DFT results

## amorphous GaZnO_x (Ga/Zn = 2/1), Zn atom (neighbours O at 2.07, 2.07, 2.09, 2.11 and 2.22 Å; nearest metal Zn at 2.95 Å; 4.59 Å from the defect) at an O vacancy (charge +1; the missing O was bonded to 3 Ga; nearest metals Ga at 1.9 Å, Ga at 2.1 Å, Ga at 2.4 Å, Ga at 2.8 Å and Zn at 3.1 Å)
HSE06 on r2SCAN geometries results
remark: a learned potential made the glass; this form is never the stable one in HSE06
s-channel spin population in the atom's projector augmented-wave sphere: 0.003 electrons
p contribution to the atom's net spin in its projector augmented-wave (PAW) sphere: 0.002 electrons
d-orbital spin population in the atom's PAW sphere: 0.001 electrons

## low-density non-crystalline InGaZnO₄ (mass density 4.75 g/cm³), H atom (neighbours Ga at 1.63 Å (which has 3 O), In at 1.89 Å (4 O); nearest O at 2.72 and 2.76 Å) at an O vacancy holding one H (charge 0; as H on metal; the missing O was bonded to 2 In and 1 Ga; nearest metals Ga at 1.7 Å, In at 1.9 Å, Ga at 3.3 Å, In at 3.4 Å and Zn at 3.7 Å)
LAK on r2SCAN geometries results
remark: a learned potential made the glass; this form is never the stable one in HSE06
s-channel spin population in the atom's projector augmented-wave sphere: 0.002 electrons

## amorphous InGaO_x (In/Ga = 1/5), Ga atom (neighbours O at 1.78, 1.81 and 1.87 Å; nearest metal Ga at 2.80 Å; 1.93 Å from the defect) at an O vacancy (charge +1; the missing O was bonded to 3 Ga; nearest metals Ga at 1.7 Å, Ga at 1.9 Å, Ga at 2.3 Å, In at 3.5 Å and Ga at 3.7 Å)
HSE06 on r2SCAN geometries results
remark: a learned potential made the glass; this form is never the stable one in HSE06
s-channel spin population in the atom's projector augmented-wave sphere: 0.033 electrons
p contribution to the atom's net spin in its projector augmented-wave (PAW) sphere: 0.067 electrons
d-orbital spin population in the atom's PAW sphere: 0.019 electrons

## amorphous Ga-Zn oxide (Ga:Zn = 1:1), O atom (neighbours Ga at 1.84 Å (which has 3 O), Ga at 1.87 Å (4 O), Zn at 1.94 Å (3 O); 2.91 Å from the defect) at an O vacancy (charge +1; the missing O was bonded to 2 Ga and 2 Zn; nearest metals Ga at 1.9 Å, Zn at 1.9 Å, Zn at 2.5 Å, Zn at 3.0 Å and Ga at 3.1 Å)
HSE06 on r2SCAN geometries results
remark: a learned potential made the glass; this form is never the stable one in HSE06
s-channel spin population in the atom's projector augmented-wave sphere: 0.011 electrons
p contribution to the atom's net spin in its projector augmented-wave (PAW) sphere: 0.040 electrons

## amorphous phase of In-Ga-Zn-O with 4:2:3 cation stoichiometry, In atom (neighbours O at 2.04, 2.13, 2.14 and 2.15 Å; nearest metal Ga at 2.90 Å; 1.95 Å from the defect) at an O vacancy (charge +1; the missing O was bonded to 1 In, 1 Ga and 1 Zn; nearest metals Ga at 1.7 Å, In at 2.0 Å, Zn at 2.3 Å, In at 3.2 Å and Zn at 3.4 Å)
HSE06 on r2SCAN geometries results
remark: a learned potential made the glass; this form is never the stable one in HSE06
s-channel spin population in the atom's projector augmented-wave sphere: 0.028 electrons
p contribution to the atom's net spin in its projector augmented-wave (PAW) sphere: 0.038 electrons
d-orbital spin population in the atom's PAW sphere: 0.013 electrons

## amorphous phase of In-Ga-Zn-O with 3:2:1 cation stoichiometry, O atom (neighbours In at 2.05 Å (which has 5 O), In at 2.11 Å (4 O), In at 2.16 Å (5 O), Zn at 2.42 Å (4 O); 2.49 Å from the defect) at an O vacancy holding one H (charge 0; as H on metal; the missing O was bonded to 1 In, 1 Ga and 1 Zn; nearest metals Zn at 1.9 Å, Ga at 1.9 Å, In at 2.2 Å, Ga at 3.3 Å and Ga at 3.8 Å)
LAK on r2SCAN geometries results
remark: a learned potential made the glass; this form is never the stable one in HSE06
s-channel spin population in the atom's projector augmented-wave sphere: 0.007 electrons
p contribution to the atom's net spin in its projector augmented-wave (PAW) sphere: 0.073 electrons

## amorphous In-Ga-Zn oxide (In:Ga:Zn = 1:4:1), Ga atom (neighbours O at 1.86, 1.91, 1.92 and 2.13 Å; H at 1.83 Å; nearest metal Ga at 3.00 Å; 1.83 Å from the defect) with the most spin in its sphere at an O vacancy holding two H (charge +1; as H2; the missing O was bonded to 1 In and 2 Ga; nearest metals Ga at 2.1 Å, In at 2.5 Å, Ga at 2.6 Å, Ga at 2.9 Å and Ga at 3.4 Å)
r²SCAN results
remark: a learned potential made the glass; this form is never the stable one in HSE06
s-channel spin population in the atom's projector augmented-wave sphere: 0.075 electrons
p contribution to the atom's net spin in its projector augmented-wave (PAW) sphere: 0.092 electrons
d-orbital spin population in the atom's PAW sphere: 0.014 electrons

## amorphous InGaO_x (In/Ga = 1/2), O atom (neighbours Ga at 1.80 Å (which has 4 O), Ga at 1.82 Å (3 O); 2.83 Å from the defect) at an O vacancy (charge +1; the missing O was bonded to 2 In and 2 Ga; nearest metals Ga at 1.7 Å, In at 2.0 Å, In at 2.4 Å, Ga at 2.5 Å and Ga at 3.4 Å)
LAK on r2SCAN geometries results
remark: a learned potential made the glass; this form is never the stable one in HSE06
s-channel spin population in the atom's projector augmented-wave sphere: 0.003 electrons
p contribution to the atom's net spin in its projector augmented-wave (PAW) sphere: 0.077 electrons

## amorphous In-Ga-Zn oxide (In:Ga:Zn = 1:3:6), O atom (neighbours Ga at 1.81 Å (which has 4 O), Ga at 1.85 Å (3 O), Zn at 2.00 Å (4 O); 2.78 Å from the defect) at an O vacancy (charge +1; the missing O was bonded to 1 In, 2 Ga and 1 Zn; nearest metals Ga at 1.7 Å, Zn at 2.2 Å, In at 2.6 Å, Ga at 2.8 Å and Ga at 3.1 Å)
r²SCAN results
remark: a learned potential made the glass; this form is never the stable one in HSE06
s-channel spin population in the atom's projector augmented-wave sphere: 0.004 electrons
p contribution to the atom's net spin in its projector augmented-wave (PAW) sphere: 0.044 electrons

## amorphous phase of In-Ga-Zn-O with 1:1:2 cation stoichiometry, In atom (neighbours O at 2.13, 2.22, 2.24, 2.42 and 2.43 Å; H at 1.88 Å; nearest metal Zn at 3.10 Å; 1.88 Å from the defect) at an O vacancy holding one H (charge 0; as H on metal; the missing O was bonded to 2 In and 2 Zn; nearest metals In at 1.9 Å, Zn at 2.0 Å, Zn at 2.2 Å, In at 2.7 Å and Zn at 3.5 Å)
r²SCAN results
remark: a learned potential made the glass; this form is never the stable one in HSE06
s-channel spin population in the atom's projector augmented-wave sphere: 0.008 electrons
p contribution to the atom's net spin in its projector augmented-wave (PAW) sphere: 0.007 electrons
d-orbital spin population in the atom's PAW sphere: 0.002 electrons

## amorphous phase of In-Ga-Zn-O with 1:1:4 cation stoichiometry, Zn atom (neighbours O at 1.88, 1.98, 2.00 and 2.01 Å; nearest metal Ga at 2.92 Å; 2.54 Å from the defect) at an O vacancy holding two H (charge +1; as two H on metals; the missing O was bonded to 1 In and 3 Zn; nearest metals Zn at 1.8 Å, Zn at 1.9 Å, Zn at 2.1 Å, In at 2.6 Å and Ga at 3.2 Å)
r²SCAN results
remark: a learned potential made the glass; this form is never the stable one in HSE06
s-channel spin population in the atom's projector augmented-wave sphere: -0.001 electrons
p contribution to the atom's net spin in its projector augmented-wave (PAW) sphere: -0.002 electrons
d-orbital spin population in the atom's PAW sphere: 0.001 electrons

## amorphous Ga-Zn oxide (Ga:Zn = 1:2), Ga atom (neighbours O at 1.84, 1.85 and 1.91 Å; nearest metal Ga at 2.96 Å; 1.61 Å from the defect) with the most spin in its sphere at an O vacancy (charge +1; the missing O was bonded to 1 Ga and 3 Zn; nearest metals Ga at 1.6 Å, Zn at 2.3 Å, Zn at 2.4 Å, Zn at 2.5 Å and Ga at 3.5 Å)
LAK on r2SCAN geometries results
remark: a learned potential made the glass; this form is never the stable one in HSE06
s-channel spin population in the atom's projector augmented-wave sphere: 0.097 electrons
p contribution to the atom's net spin in its projector augmented-wave (PAW) sphere: 0.104 electrons
d-orbital spin population in the atom's PAW sphere: 0.006 electrons